First-principles data

EuCo6Sn6 (P6/mmm); PBE+U; highest spin moment of any atom 6.710 Bohr magnetons